{"compound": "C15H10BrClO", "space_group": "P-1", "method": "r2SCAN+rVV10", "mean Bader effective charge QB of C [e]": 0.05, "mean Bader effective charge QB of H [e]": 0.08, "mean Bader effective charge QB of O [e]": -1.19, "mean Bader effective charge QB of Br [e]": -0.09, "mean Bader effective charge QB of Cl [e]": -0.24}
{"compound": "Li3CaZn8", "space_group": "P3m1", "method": "r2SCAN meta-GGA", "avg. Bader vol. (Li) [Å3]": 4.0, "avg. Bader vol. (Ca) [Å3]": 13.8, "avg. Bader vol. (Zn) [Å3]": 21.4}